First-principles data

Formula & Case & Method & Remark & Result \\
\hline
wurtzite-type GaN with zinc substituted on 8.33% and hafnium on 8.33% of the cation sites & (0001) film, +2% biaxial strain, one Ga40Zn4Hf4N48 SQS, single-domain & DFT (r2SCAN) & not checked against measurements & e33 piezoelectric coefficient 1.45 C/m2; e31 piezoelectric coefficient -0.28 C/m2; e15 piezoelectric coefficient -0.15 C/m2; e31,f -0.75 C/m2 \\
polar orthorhombic (Pca21) Hf0.25Zr0.75O2 with Ba on 3.12% of the cation sites and compensating vacancies on 1.56% of the O sites & stress-free, one quasi-random Zr24Hf7BaO63 cell, single domain, axis 1 the long one and 3 along the polarization as counted from fluorite & DFT-PBEsol & not checked against measurements & e33 piezoelectric coefficient -1.49 C/m2; e31 piezoelectric coefficient -1.53 C/m2; e32 piezoelectric coefficient -1.84 C/m2; e15 piezoelectric coefficient -0.26 C/m2; e24 piezoelectric coefficient 0.66 C/m2 \\
polar orthorhombic HfO2 (space group Pca2_1) with 6.25% of the cations replaced by Ca and 6.25% by W & 0 GPa, Hf28Ca2W2O64 quasirandom supercell, single configuration, single domain, 1-axis on the long axis, 3-axis on the polarization vector as defined from cubic fluorite & DFT-PBEsol & not checked against measurements & e33 piezoelectric coefficient -1.38 C/m2; e31 piezoelectric coefficient -1.84 C/m2; e32 piezoelectric coefficient -1.43 C/m2; e15 piezoelectric coefficient -0.24 C/m2; e24 piezoelectric coefficient 0.69 C/m2 \\
polar orthorhombic Hf0.5Zr0.5O2 (space group Pca2_1) with 3.12% of the cations replaced by Ga and 3.12% by P & 0 GPa, Hf15Zr15GaPO64 quasirandom supercell, single configuration, single domain, 1-axis on the long axis, 3-axis on the polarization vector as defined from cubic fluorite & hybrid DFT (HSE06) & not checked against measurements & e33 piezoelectric coefficient -1.60 C/m2; e31 piezoelectric coefficient -2.69 C/m2; e32 piezoelectric coefficient -2.02 C/m2; e15 piezoelectric coefficient -0.36 C/m2; e24 piezoelectric coefficient 0.58 C/m2 \\
polar orthorhombic (Pca21) HfO2 with Pr on 18.8% of the cation sites and compensating vacancies on 4.69% of the O sites & stress-free, one quasi-random Hf26Pr6O61 cell, single domain, axis 1 the long one and 3 along the polarization as counted from fluorite & DFT (r2SCAN) & not checked against measurements; the polar phase is strongly distorted & e33 piezoelectric coefficient -0.77 C/m2; e31 piezoelectric coefficient -1.15 C/m2; e32 piezoelectric coefficient -0.65 C/m2; e15 piezoelectric coefficient 0.06 C/m2; e24 piezoelectric coefficient 0.39 C/m2 \\
Pca2_1 ZrO2:Mg with 3.12% Mg on the cation sublattice and 1.56% compensating plus 3.12% uncompensated V_O on the O sublattice & 0 GPa, Zr31MgO61 quasirandom supercell, single configuration, single domain, 1-axis on the long axis, 3-axis on the polarization vector as defined from cubic fluorite & DFT-PBEsol & not checked against measurements; functionals disagree widely & e33 piezoelectric coefficient -1.43 C/m2 \\
polar orthorhombic ZrO2 (space group Pca2_1) with 6.25% of the cations replaced by Zn and 6.25% by Mo & 0 GPa, Zr28Zn2Mo2O64 quasirandom supercell, single configuration, single domain, 1-axis on the long axis, 3-axis on the polarization vector as defined from cubic fluorite & DFT-PBEsol & not checked against measurements & e33 piezoelectric coefficient -1.77 C/m2; e31 piezoelectric coefficient -2.50 C/m2; e32 piezoelectric coefficient -2.12 C/m2; e15 piezoelectric coefficient -0.32 C/m2; e24 piezoelectric coefficient 0.85 C/m2 \\
wurtzite-type GaN with calcium substituted on 16.7% and zirconium on 16.7% of the cation sites & (0001) film, -2% biaxial strain, one Ga32Ca8Zr8N48 SQS, single-domain & DFT (LDA) & not checked against measurements & e33 piezoelectric coefficient 0.99 C/m2; e31 piezoelectric coefficient -0.76 C/m2; e15 piezoelectric coefficient -0.49 C/m2; e31,f -1.23 C/m2 \\
polar orthorhombic HfO2 (space group Pca2_1) with 6.25% of the cations replaced by Ca and 12.5% by Nb & 0 GPa, Hf26Nb4Ca2O64 quasirandom supercell, single configuration, single domain, 1-axis on the long axis, 3-axis on the polarization vector as defined from cubic fluorite & DFT-PBEsol & not checked against measurements; linear only in small strains & e33 piezoelectric coefficient -1.20 C/m2; e31 piezoelectric coefficient -1.70 C/m2; e32 piezoelectric coefficient -1.45 C/m2; e15 piezoelectric coefficient -0.15 C/m2; e24 piezoelectric coefficient 1.06 C/m2 \\
polar orthorhombic (Pca21) ZrO2 with Mg on 6.25% of the cation sites and W on 6.25% of the cation sites & stress-free, one quasi-random Zr28Mg2W2O64 cell, single domain, axis 1 the long one and 3 along the polarization as counted from fluorite & hybrid DFT (HSE06) & not checked against measurements & e33 piezoelectric coefficient -1.86 C/m2; e31 piezoelectric coefficient -3.25 C/m2; e32 piezoelectric coefficient -2.15 C/m2; e15 piezoelectric coefficient -0.49 C/m2; e24 piezoelectric coefficient 0.58 C/m2 \\
Ca-substituted wurtzite GaN, 18.8% on cation sites, with 6.25% of N sites vacant to compensate & unstressed single-domain crystal, disorder represented by a single Ga39Ca9N45 quasirandom cell & DFT-PBEsol & not checked against measurements; the gap is narrow, which makes responses unsure & e33 piezoelectric coefficient 1.09 C/m2; e31 piezoelectric coefficient -0.46 C/m2; e15 piezoelectric coefficient -0.33 C/m2; e31,f -0.85 C/m2 \\
In-substituted wurtzite ZnO (cation-site fraction 8.33%) with compensating cation vacancies (cation-site fraction 4.17%) & unstressed single-domain crystal, disorder represented by a single Zn42In4O48 quasirandom cell & DFT (r2SCAN) & not checked against measurements & e33 piezoelectric coefficient 2.15 C/m2; e31 piezoelectric coefficient -0.49 C/m2; e15 piezoelectric coefficient -0.43 C/m2; e31,f -1.85 C/m2 \\
polar Pca2₁ phase of Hf0.25Zr0.75O2 with 6.25 cat.% La and compensating vacancies on 1.56% of O sites & 0 GPa, Zr23Hf7La2O63 quasirandom supercell, single configuration, single domain, 1-axis on the long axis, 3-axis on the polarization vector as defined from cubic fluorite & hybrid DFT (HSE06) & not checked against measurements & e33 piezoelectric coefficient -1.39 C/m2; e31 piezoelectric coefficient -1.98 C/m2; e32 piezoelectric coefficient -1.76 C/m2; e15 piezoelectric coefficient -0.43 C/m2; e24 piezoelectric coefficient 0.53 C/m2 \\
polar orthorhombic (Pca21) Hf0.5Zr0.5O2 with Ba on 6.25% of the cation sites and compensating vacancies on 3.12% of the O sites & (111) film at 0% biaxial strain, one quasi-random Hf15Zr15Ba2O62 cell, single domain, axis 1 the long one and 3 along the polarization as counted from fluorite & r²SCAN+rVV10 & not checked against measurements & e33 piezoelectric coefficient -1.60 C/m2; e31 piezoelectric coefficient -1.53 C/m2; e32 piezoelectric coefficient -2.00 C/m2; e15 piezoelectric coefficient -0.30 C/m2; e24 piezoelectric coefficient 0.50 C/m2 \\